Q: What does r²SCAN give for wurtzite MgO (11-20) (13.2 Å slab)?
A: The specific surface energy is 1.55 J/m^2.
In the lab, MgO (Fm-3m) shows a mean surface energy of 1 J/m² (298 K, in vacuum or inert gas).

Q: What does PBEsol give for NaI (001) (space group No. 225) (12.8 Å slab)?
A: The specific surface energy is 0.12 J/m^2.

Q: What does PBE give for the (010) surface of TiGe2 (space group Immm) (8.8 Å film) (remark: doubtful: it includes the strain energy of another functional's geometry)?
A: The specific surface energy is 1.25 J/m^2.

Task: estimate the SevenNet-0 (machine-learned potential) result for NiCoSi4 (11-20) (space group No. 166) (5.6 Å slab).
Answer: specific surface energy 0.99 J/m^2

Q: What does PBEsol give for a (100) slab of argutite (GeO2) (13.3 Å slab)?
A: The specific surface energy is 1.06 J/m^2.

Q: What does RPBE give for a (110) slab of white tin (Sn) (12.4 Å slab)?
A: The specific surface energy is 0.40 J/m^2.
Experiment gives Sn (I41/amd) a mean surface energy of 0.68 J/m² (solid at melting point).

Q: What does PET-OMat-S (machine-learned potential) give for the (100) surface of Hf2CSi (space group Pmn21) (9.6 Å film)?
A: The specific surface energy is 2.11 J/m^2.

Q: What does PBEsol give for the (001) surface of Mn2Fe3 (space group C2/m) (4.4 Å film)?
A: The specific surface energy is 3.15 J/m^2.

Q: What does PBEsol give for the (110) surface of chalcopyrite CuGaSe2 (space group I-42d) (4.0 Å film)?
A: The specific surface energy is 0.36 J/m^2.

Task: estimate the PBE result for ordered InP0.5Sb0.5 (11-20) (space group No. 160) (8.8 Å slab) (remark: doubtful: it includes the strain energy of another functional's geometry).
Answer: specific surface energy 0.33 J/m^2

Task: estimate the MACE-MPA-0 (machine-learned potential) result for a (001) slab of keatite (SiO2) (4.6 Å slab).
Answer: specific surface energy 1.29 J/m^2
Measurements on SiO2 (phase not stated) find a mean surface energy of 0.307 J/m² (silica).

Q: What does PBEsol give for AlAg2Sc (110) (space group No. 225) (4.6 Å slab)?
A: The specific surface energy is 1.31 J/m^2.

Q: What does RPBE give for the (10-10) surface of HfN (space group P63/mmc) (10.8 Å film) (remark: doubtful: it includes the strain energy of another functional's geometry)?
A: The specific surface energy is 2.09 J/m^2.

Q: What does SevenNet-l3i5 (machine-learned potential) give for Ga2InAs3 (100) (space group No. 44) (8.1 Å slab)?
A: The specific surface energy is 0.49 J/m^2.

Task: estimate the MACE-MPA-0 (machine-learned potential) result for monoclinic ZrO2 (100) (10.1 Å slab).
Answer: specific surface energy 1.30 J/m^2
In the lab, ZrO2 (monoclinic, P21/c) shows a mean surface energy of 1.9 J/m² (surface enthalpy, derived from calorimetric data).

Task: estimate the PBEsol result for Al2CuAg (110) (space group No. 99) (7.9 Å slab).
Answer: specific surface energy 1.19 J/m^2

Task: estimate the PBEsol result for PtFeSi4 (11-20) (space group No. 166) (3.8 Å slab) (remark: doubtful).
Answer: specific surface energy 1.62 J/m^2

Task: estimate the PET-OMAD-S (machine-learned potential) result for Ge5SSeTe3 (010) (space group No. 8) (8.2 Å slab).
Answer: specific surface energy 0.29 J/m^2

Task: estimate the revPBE result for the (100) surface of Co2ZrSi2 (space group I4/mmm) (3.7 Å film).
Answer: specific surface energy 2.35 J/m^2

Q: What does PBE give for CoFe4 (10-11) (space group No. 166) (6.2 Å slab) (remark: doubtful: it includes the strain energy of another functional's geometry)?
A: The specific surface energy is 3.57 J/m^2.

Task: estimate the PBEsol result for the (100) surface of CoCuAl2 (space group Pmn21) (4.1 Å film).
Answer: specific surface energy 1.62 J/m^2

Q: What does PBEsol give for CoWSi (100) (space group No. 62) (6.0 Å slab)?
A: The specific surface energy is 3.45 J/m^2.

Task: estimate the MS2 result for Al4CoRu (11-20) (space group No. 166) (6.1 Å slab) (remark: doubtful: it includes the strain energy of another functional's geometry).
Answer: specific surface energy 1.67 J/m^2

Task: estimate the SevenNet-l3i5 (machine-learned potential) result for Pd4S (100) (space group No. 114) (10.2 Å slab).
Answer: specific surface energy 1.04 J/m^2

Task: estimate the PBEsol result for SnCuO2 (100) (space group No. 107) (3.8 Å slab).
Answer: specific surface energy 0.42 J/m^2

Q: What does LDA give for TiHfGe2Si2 (100) (space group No. 5) (4.3 Å slab) (remark: doubtful: it includes the strain energy of another functional's geometry)?
A: The specific surface energy is 1.66 J/m^2.

Task: estimate the revPBE result for FeO (101) (space group No. 131) (9.7 Å slab) (remark: not the ground state; doubtful: it includes the strain energy of another functional's geometry).
Answer: specific surface energy 0.47 J/m^2

Task: estimate the MACE-MPA-0 (machine-learned potential) result for CdLa2Si (010) (space group No. 38) (4.5 Å slab).
Answer: specific surface energy 0.74 J/m^2

Q: What does PBE give for Ni2HfSi2 (100) (space group No. 139) (7.5 Å slab)?
A: The specific surface energy is 2.22 J/m^2.

Task: estimate the PET-OMat-S (machine-learned potential) result for the (010) surface of BiInS3 (space group P21/m) (5.8 Å film).
Answer: specific surface energy 0.40 J/m^2

Q: What does PET-OMat-S (machine-learned potential) give for Ni2Pd (001) (space group No. 15) (10.5 Å slab)?
A: The specific surface energy is 1.65 J/m^2.

Task: estimate the PET-OMAD-S (machine-learned potential) result for the (010) surface of Te2GeO6 (space group P21/c) (10.3 Å film).
Answer: specific surface energy 0.55 J/m^2